Simulation summary

formula, space group, system, theory, remark, ΔE_sub [eV]
HfCoSi, Pnma, "W substituting for Hf, 1 in 8", MS-PBEl, doubtful: it includes the strain energy of another functional's geometry, 1.18